Calculated properties

crystal; system; theory; remark; log k upper limit (base 10, k in s⁻¹) at 300 °C and 100 Pa N2
the gas-phase reaction NbI4 → NbI3 + I; -; a collision-limit estimate on ωB97M-V//PBE0-D3(BJ) with Lindemann falloff; "not checked against measurements; unsure, as CCSD(T) disagrees"; -6.9
the gas-phase reaction CH3C(O)CHCCH2 → CH2CCHCO + CH3; -; a collision-limit estimate on r2SCAN-D4//PBE0-D3(BJ) with Lindemann falloff; not checked against measurements; -11.6
gas-phase reaction Hf(N(CH3)2)3Cp → Hf(N(CH3)2)2(CH3N)Cp + CH3; -; a collision-limit estimate on ωB97M-V//PBE0-D3(BJ) with Lindemann falloff; not checked against measurements; -11.7
gas-phase reaction Cu(dmap)2 → Cu(CH3N(CH3)CH2CHO)(dmap) + CH3; dmap: 1-dimethylamino-2-propoxide; a collision-limit estimate on ωB97M-V//PBE0-D3(BJ) with Lindemann falloff; "not checked against measurements; a species has a lower, rearranged form"; -5.3
gas-phase reaction CH2CCO → CH2C + CO; -; a collision-limit estimate on ωB97M(2)//PBE0-D3(BJ) with Lindemann falloff; not checked against measurements; -2.2
gas-phase reaction Al(CH3CH(CH3)O)(N(CH3)2)2 → Al(N(CH3)2)2(CH3CHO) + CH3; -; a collision-limit estimate on PBE0-D3(BJ) with Lindemann falloff; not checked against measurements; -11.7
gas-phase reaction Al(N(CH3)2)2(Me-amd) → Al(CH3NCH2)(N(CH3)2)(Me-amd) + H; Me-amd: N,N'-dimethylacetamidinate; a collision-limit estimate on ωB97M-V//PBE0-D3(BJ) with Lindemann falloff; not checked against measurements; -16.0
gas-phase reaction Al(N(CH3)2)Cl2 → AlCl2 + N(CH3)2; -; a collision-limit estimate on CCSD(T)//PBE0-D3(BJ) with Lindemann falloff; not checked against measurements; -16.3
gas-phase reaction ZrBr3 → ZrBr2 + Br; -; a collision-limit estimate on CCSD(T)//PBE0-D3(BJ) with Lindemann falloff; "not checked against measurements; a ground state's spin is unsure"; -26.4
gas-phase reaction BH2N(C(CH3)(NCH3))(CH3) → BH2N(C(CH3)(N))(CH3) + CH3; -; a collision-limit estimate on PBE0-D3(BJ) with Lindemann falloff; not checked against measurements; -11.6
gas-phase reaction Zr(N(CH3)2)4 → Zr(N(CH3)2)3 + N(CH3)2; -; a collision-limit estimate on ωB97M-V//PBE0-D3(BJ) with Lindemann falloff; not checked against measurements; -14.6
the gas-phase reaction AlHCl2 → AlCl2 + H; -; a collision-limit estimate on ωB97M-V//PBE0-D3(BJ) with Lindemann falloff; not checked against measurements; -19.6
the gas-phase reaction HiPr-amd → CH3CH(CH3)NHC(CH3)NCHCH3 + CH3; HiPr-amd: N,N'-diisopropylacetamidine; a collision-limit estimate on ωB97M-V//PBE0-D3(BJ) with Lindemann falloff; not checked against measurements; -9.4
the gas-phase reaction AlH(CH3)F → AlH(CH3) + F; -; a collision-limit estimate on CCSD(T)//PBE0-D3(BJ) with Lindemann falloff; not checked against measurements; -44.0
gas-phase reaction Al(CH2CHCH2)I2 → Al(CH2CHCH2)I + I; -; a collision-limit estimate on ωB97M-V//PBE0-D3(BJ) with Lindemann falloff; not checked against measurements; -13.1
the gas-phase reaction ScCp3 → ScCp2 + Cp; -; a collision-limit estimate on PBE0-D3(BJ) with Lindemann falloff; not checked against measurements; -4.4
gas-phase reaction Sc(MeCp)3 → Sc(MeCp)2 + MeCp; -; a collision-limit estimate on ωB97M-V//PBE0-D3(BJ) with Lindemann falloff; not checked against measurements; -5.7
the gas-phase reaction Al(Me-amd)(C2H5)2 → Al(Me-amd)(C2H5)(CH2) + CH3; Me-amd: N,N'-dimethylacetamidinate; a collision-limit estimate on ωB97M-V//PBE0-D3(BJ) with Lindemann falloff; not checked against measurements; -12.5
gas-phase reaction CH3N(CH3)CH2CHNCH3 → CH3N(CH3)CH2CHN + CH3; -; a collision-limit estimate on ωB97M(2)//PBE0-D3(BJ) with Lindemann falloff; not checked against measurements; -10.1
the gas-phase reaction Al(CH3CH(CH3)O)(N(CH3)2)2 → Al(CH3CH(CH3)O)(N(CH3)2) + N(CH3)2; -; a collision-limit estimate on PBE0-D3(BJ) with Lindemann falloff; not checked against measurements; -12.6
gas-phase reaction MoOCl → MoO + Cl; -; a collision-limit estimate on CCSD(T)//PBE0-D3(BJ) with Lindemann falloff; not checked against measurements; -31.9
gas-phase reaction Al(N(CH3)2)2(EtCp) → Al(cyclo[C(CH2)CHCHCHCH])(N(CH3)2)2 + CH3; -; a collision-limit estimate on CCSD(T)//PBE0-D3(BJ) with Lindemann falloff; not checked against measurements; -9.4
gas-phase reaction Rh(MeCp)(chd) → Rh(MeCp) + chd; chd: 1,3-cyclohexadiene; a collision-limit estimate on PBE0-D3(BJ) with Lindemann falloff; "not checked against measurements; the products need a change of spin"; -9.3
gas-phase reaction Al(CH3CH(CH2)CH3)2(dmap) → Al(CH3NCH2CH(CH3)O)(CH3CH(CH2)CH3)2 + CH3; dmap: 1-dimethylamino-2-propoxide; a collision-limit estimate on ωB97M(2)//PBE0-D3(BJ) with Lindemann falloff; not checked against measurements; -10.5
the gas-phase reaction Al(iPr-amd)(C2H5)2 → Al(iPr-amd)(C2H5) + C2H5; iPr-amd: N,N'-diisopropylacetamidinate; a collision-limit estimate on ωB97M(2)//PBE0-D3(BJ) with Lindemann falloff; not checked against measurements; -11.1
gas-phase reaction Al(MeCp)(CH3)2 → Al(CH3)2 + MeCp; -; a collision-limit estimate on CCSD(T)//PBE0-D3(BJ) with Lindemann falloff; not checked against measurements; -10.1
gas-phase reaction Ta((CH3)3CN)(N(CH3)2)3 → Ta((CH3)3CN)(N(CH3)2)2 + N(CH3)2; -; a collision-limit estimate on ωB97M-V//PBE0-D3(BJ) with Lindemann falloff; not checked against measurements; -13.8
gas-phase reaction Ru(CH2CHCH2)2(cod) → Ru(CH2CHCH2)2 + cod; cod: 1,5-cyclooctadiene; a collision-limit estimate on CCSD(T)//PBE0-D3(BJ) with Lindemann falloff; "not checked against measurements; a ground state's spin is unsure"; -1.8
gas-phase reaction Ti(N(CH3)2)3Cp → Ti(N(CH3)2)3 + Cp; -; a collision-limit estimate on CCSD(T)//PBE0-D3(BJ) with Lindemann falloff; not checked against measurements; -12.3
the gas-phase reaction CH3CH(CH3)NCH2 → CH3CHNCH2 + CH3; -; a collision-limit estimate on r2SCAN-D4//PBE0-D3(BJ) with Lindemann falloff; not checked against measurements; -5.2
gas-phase reaction BH2OC(CH3)(CHC(CH3)(O)) → BHOC(CH3)(CHC(CH3)(O)) + H; -; a collision-limit estimate on r2SCAN-D4//PBE0-D3(BJ) with Lindemann falloff; not checked against measurements; -4.9
gas-phase reaction Al(dmap)Cl2 → Al(dmap)Cl + Cl; dmap: 1-dimethylamino-2-propoxide; a collision-limit estimate on CCSD(T)//PBE0-D3(BJ) with Lindemann falloff; not checked against measurements; -30.4